{"formula": "Mg10Zn3Ga3", "sg": "P-62m", "case": "(10-12) surface", "xc": "r2SCAN", "remark": "on (10−12), next to Mg and Zn", "Ea(H2(g) dissociative adsorption, r2SCAN) [eV]": 0.807, "H2 dissociated-state energy with the fragments next to each other (r2SCAN meta-GGA) [eV]": -0.27, "ETS for H2 dissociation in r2SCAN [eV]": 0.81}
{"formula": "orthorhombic Pu2BeSi3", "sg": "Fmmm", "case": "(111) face", "xc": "r2SCAN", "remark": "on (111), with the saddle 0.10 eV below the gas", "Ea(H2(g) dissociative adsorption, r2SCAN) [eV]": 0}
{"formula": "tetragonal Gd2BiO2", "sg": "I4/mmm", "case": "(101) face", "xc": "r2SCAN", "remark": "on (101), next to Bi and Gd", "Ea(H2(g) dissociative adsorption, r2SCAN) [eV]": 0.517, "DFT-r2SCAN reaction barrier for H2 dissociation from the adsorbed molecular precursor [eV]": 0.62, "ETS for H2 dissociation in r2SCAN [eV]": 0.52}
{"formula": "orthorhombic Y6Fe2In", "sg": "Immm", "case": "(100) face", "xc": "the study of a molecule's splitting in DFT (r2SCAN, on a path from the gas that only a learned potential relaxed)", "remark": "on (100)", "Ea(H2(g) dissociative adsorption, r2SCAN) [eV]": 0}